DFT results

HfI$_4$···Si(OCH$_3$)(OSiH$_3$)$_3$ reactant complex leading to Hf(OSi(OSiH$_3$)$_3$)I3 and CH$_3$I in the gas phase, singlet; second reactant: a molecular model of a methoxy group; surface modeled: silica; ωB97X-D3(BJ); C–I distance (bond formed in the reaction): 3.77 Å; Mayer bond order of the C–I bond formed in the reaction: 0.00
the reactant complex of the gas-phase oxidative addition Ru(PhEt) + CH3CH2I → Ru(C2H5)(PhEt)I, triplet; PhEt: ethylbenzene; ωB97X-D3(BJ); C-I bond length (bond that breaks during the reaction): 2.14 Å; Mayer bond order of the C–I bond broken in the reaction: 0.98; Ru–C distance (bond formed in the reaction): 3.80 Å; Mayer bond order of the Ru–C bond formed in the reaction: 0.03; Ru–I distance (bond formed in the reaction): 2.62 Å; Mayer bond order of the Ru–I bond formed in the reaction: 0.60
gaseous ICN⁻, doublet, anion of: cyanogen iodide; ωB97X-D3(BJ); C–I distance: 2.643 Å; C–N distance: 1.163 Å; iodine–carbon–nitrogen angle: 180 °
the reactant complex of the gas-phase oxidative addition RhCp(CO) + CH3CH2I → Rh(C2H5)CpI(CO), singlet; ωB97X-D3(BJ); C-I bond length (bond that breaks during the reaction): 2.14 Å; Mayer bond order of the C–I bond broken in the reaction: 0.98; Rh–C distance (bond formed in the reaction): 3.68 Å; Mayer bond order of the Rh–C bond formed in the reaction: 0.02; Rh–I distance (bond formed in the reaction): 2.57 Å; Mayer bond order of the Rh–I bond formed in the reaction: 0.65